BEEF-vdW on rescaled rev-vdW-DF2 geometries predicts that a single Mo-for-Al substitution in the uppermost atomic plane of Al(111) (remark: the same calculation in rev-vdW-DF2 missed its lab check on pure metals) has a substitution energy of Mo for Al relative to bulk Mo and bulk Al of -0.23 eV and a segregation energy relative to the equivalent site 4.7 Å below the surface (negative if this site is favored) of 0.73 eV.

DD-r²SCAN gives a Be atom occupying a Si lattice site (Be$_{\mathrm{Si}}$) in low quartz (SiO$_{2}$) (total spin moment of 1 μB in the -1 charge state and 0 μB in the -2 charge state) (remark: such values missed their lab check) a spectral width of the emission at T = 0 K (e⁻ capture, initial q = -1) of 0.79 eV.

RPBE-D3//r²SCAN+rVV10 predicts that the B$_{2}$H$_{6}$/α-Al$_{2}$O$_{3}$(0001) adsorption system, bare surface (molecular adsorbate, areal density 0.73 nm⁻²) (remark: not checked against measurements) has an adsorption energy, defined as E(adsorbate/surface) − E(surface) − E(free adsorbate) of -0.61 eV.

harmonic transition-state theory on rev-vdW-DF2 predicts that the reaction Rh(acac)(cod)* + O* → Rh(CH3C(O)CHC(CH2)O)(cod)* + OH* on Rh(211) (acac: acetylacetonate, cod: 1,5-cyclooctadiene) (remark: this method missed its lab check on barriers) has a log10 of the forward reaction rate per site in s⁻¹ at unit coverages and 200 °C of 3.6, a log10 of the forward reaction rate per site in s⁻¹ at unit coverages and 300 °C of 5.2, a log10 of the forward reaction rate per site in s⁻¹ at unit coverages and 400 °C of 6.3 and a log10 of the site-normalized backward rate constant in s⁻¹ at unit coverages, 300 °C of -5.7.

r²SCAN on HSE06 geometries predicts that the complex formed by a Mg atom occupying a Zn lattice site and a vacancy on the Zn sublattice (Mg$_{\mathrm{Zn}}$–V$_{\mathrm{Zn}}$) in wurtzite ZnO (P6$_{3}$mc, no. 186) (charge +1, spin 3/2, about Cs symmetry, nucleus: Zn with 4 O at 1.94 to 2.00 Å, 2.0 Å from the atom with the most spin, mean of 2 alike, the higher in isotropic coupling's size of 2 such) (remark: the isotropic part lacks core polarization) has an a$_{iso}$(⁶⁷Zn) of -7.02 MHz and a b(⁶⁷Zn) (hyperfine convention A∥ = a + 2b) of -0.70 MHz.

rev-vdW-DF2 predicts that Al(CH$_{3}$CH(CH$_{2}$)CH$_{3}$)Br$_{2}$(ad) dissociation to Al(CH$_{3}$CH(CH$_{2}$)CH$_{3}$)Br(ad) + Br(ad) over Al$_{3}$Ta(110) (Al termination) (remark: this method missed its lab check; the top lies below the separated reactants or products) has an intrinsic activation energy of the surface step, from the adsorbed reactant of 0.35 eV and an apparent activation barrier, referenced to the gas-phase reactant of -1.89 eV.

r2SCAN meta-GGA predicts that an O atom (bonded to 3 In and 1 Zn; 3.42 Å from the defect) at an O vacancy holding one H (charge -1; as H on metal; the missing O was bonded to 3 In and 1 Zn; nearest metals Ga at 1.7 Å, In at 1.7 Å, In at 2.5 Å, In at 2.9 Å and Zn at 3.2 Å) in amorphous In-Ga-Zn oxide (In:Ga:Zn = 4:1:1) (remark: such values missed their lab check; a learned potential made the glass; metals trap two of the electrons, and in HSE06 such forms are almost never as stable as charge +1) has a ¹⁷O quadrupole coupling C_Q (eQV_zz/h) of 2.19 MHz and a η (EFG) of 0.82.

scalar-relativistic PBE0 gives the K–Sb pair (neutral atoms, isolated) (most stable electronic state found, E = 0 for the dissociated atoms) (remark: not checked against measurements) a pair potential V(r) at r = 0.25 Å of 10029.0 eV, a pair potential V(r) at r = 0.3 Å of 6628.5 eV, a pair potential V(r) at r = 0.35 Å of 4472.9 eV, a pair potential V(r) at r = 0.4 Å of 3143.4 eV, a pair potential V(r) at r = 0.45 Å of 2285.9 eV and a pair potential V(r) at r = 0.5 Å of 1713.6 eV.

HSE06 ΔSCF on r²SCAN+rVV10 geometries predicts that a Hf atom (in C6H18HfN3; bonded to 3 N, and to O of the surface) of the adsorbed product of the step O-H* + Hf(NMe2)4 → O-Hf(NMe2)3* + HNMe2 on β-Si3N4(0001) with 6.0 OH and 6.0 NH per nm² (coverage 0.67 per nm²) (remark: not checked against measurements; the surface is metastable, as it has a lower form; the product may have lower forms; less sure for a transition metal in a compound) has a XPS chemical shift of Hf 4f7/2 with respect to Hf bonded to 4 N in TDMAHf vapor of 0.61 eV.

harmonic transition-state theory on rev-vdW-DF2 gives the reaction CCHCHC* → CHCHC* + C* on Si-terminated C49-TiSi2(021) (axes a < c < b) (remark: this method missed its lab check on barriers) a log10 of the forward rate constant in s⁻¹ at 200 °C of -1.1, a log10 of the forward rate constant in s⁻¹ at 300 °C of 1.4, a log10 of the forward rate constant in s⁻¹ at 400 °C of 3.2 and a log10 of the site-normalized backward rate constant in s⁻¹ at unit coverages, 300 °C of -2.8.

r²SCAN+rVV10 predicts that H2 adsorbed on bare bixbyite Y2O3(111) (coverage 0.52 per nm², intact) has an adsorption energy, defined as E(adsorbate/surface) − E(surface) − E(free adsorbate) of -0.17 eV.

optB88-vdW//r²SCAN+rVV10 gives MoCl5 adsorbed on a full inhibitor layer of (dimethylamino)trimethylsilane (bound by SiMe3(NMe2) + H* → SiC3H9* + C2H7N; 2.5 per nm²), less one molecule per cell, on non-crystalline HfO$_{2}$ with 6.7 surface OH groups per square nanometer (1.19 nm² supercell) (remark: not checked against measurements; includes a rearrangement of the surface; one patch of a glass that a learned potential made) a molecular adsorption energy (negative if bound) of -2.09 eV.

HSE06 (partly with r²SCAN force constants) + T-matrix and Boltzmann transport predicts that Y at a substitutional site (Y$_{\mathrm{Si}}$) in diamond cubic Si (q = +1, Y relaxed off-site, no electron–phonon scattering, defect density 1e20 cm⁻³) (remark: the same calculation in r2SCAN missed its lab check on dopants that give free carriers; rough, as its electronic state depends on the k-points) has an average phonon-defect relaxation rate 1/τ at 1 THz, force-constant change only of 0.39 ns⁻¹, an average phonon-defect relaxation rate 1/τ at 1.5 THz, force-constant change only of 2.2 ns⁻¹, an average phonon-defect relaxation rate 1/τ at 2 THz, force-constant change only of 11 ns⁻¹, an average phonon-defect relaxation rate 1/τ at 3 THz, force-constant change only of 100 ns⁻¹, an average phonon-defect relaxation rate 1/τ at 4 THz, force-constant change only of 210 ns⁻¹ and an average phonon-defect relaxation rate 1/τ at 6 THz, force-constant change only of 150 ns⁻¹.

r²SCAN ΔSCF gives a Sc atom occupying a Zr lattice site (Sc$_{\mathrm{Zr}}$) in monoclinic ZrO$_{2}$ (charge -1, atom: O with 2 Zr at 2.03 to 2.12 Å and 1 Sc at 2.07 Å, 2.1 Å from the defect) (remark: such values missed their lab check) an O 1s XPS chemical shift vs. the equivalent site in the defect-free crystal of -0.47 eV, an O 1s XPS chemical shift vs. the mean of all oxygen sites in the defect-free crystal of -0.69 eV, an initial-state contribution to the O 1s core-level shift relative to the same site in the perfect crystal of -0.46 eV and a final-state relaxation contribution to the O 1s BE shift from the perfect-lattice value at the same site of -0.01 eV.

RPBE predicts that Rh-substituting Cl at the [001] symmetric tilt Σ5 (310) grain boundary in CsCl-type RhAl (1 solute atom per 0.84 nm²) (remark: not checked against measurements) has an E$_{seg}$ at the most stable segregation site, relative to a substitutional site in bulk RhAl (negative if bound) of -2.18 eV.

CCSD(T)//ωB97X-D3(BJ) predicts that the gas-phase dissociative ionization e⁻ + SiH3(OEt) → SiH2(OEt) + H⁺ + 2 e⁻ (remark: not checked against measurements) has a 0 K thermochemical threshold energy of 17.54 eV.